DFT results

[DFT (PBEsol)] Ta-Au compound TaAu (P4/nmm): mean Fermi velocity = 5.153 10⁵ m/s
[DFT (PBEsol)] Rh-Pt-Zn-Sn compound RhPtZnSn (Pmmm) (remark: doubtful): mean Fermi velocity = 8.476 10⁵ m/s
[r2SCAN meta-GGA] Ni-Au-In compound Ni2AuIn (P4/mmm), using the Pd2AuIn cell parameters (remark: doubtful): mean Fermi velocity = 2.535 10⁵ m/s
[HSE06 hybrid DFT] Ca-Pd-In compound Ca2PdIn (P4/mmm) (remark: doubtful): mean Fermi velocity = 7.481 10⁵ m/s
[MS2] Nb-Ir-Cu compound Nb2IrCu (P4/mmm) (remark: doubtful): mean Fermi velocity = 4.163 10⁵ m/s
[DFT (PBEsol)] Ag3Si (Cmmm) (remark: doubtful): mean Fermi velocity = 9.334 10⁵ m/s
[mBEEF] Au-Cu-Sn compound AuCu2Sn (I-4m2) (remark: doubtful): mean Fermi velocity = 9.451 10⁵ m/s
[HSE12] W-Mo-Rh compound WMoRh2 (Cmmm) (remark: doubtful): mean Fermi velocity = 7.760 10⁵ m/s
[rVV10] lanthanum bromide LaBr2 (R3m), under biaxial strain of -1.2% in the (0001) plane: mean Fermi velocity = 1.098 10⁵ m/s, energy relative to the unstrained cell = 1.454 meV/atom, mean in-plane stress, positive in tension = -0.626 GPa
[DFT (PBEsol)] CsCl-type CaPd (Pm-3m) (remark: doubtful): mean Fermi velocity = 4.515 10⁵ m/s
[LDA (VWN)] hafnium tantalum nitride Hf2TaN (Cmmm), using the Hf2ZrN cell parameters (remark: doubtful): mean Fermi velocity = 3.385 10⁵ m/s
[r2SCAN meta-GGA] Ag-Al compound AgAl (Cmcm) (remark: doubtful): mean Fermi velocity = 11.20 10⁵ m/s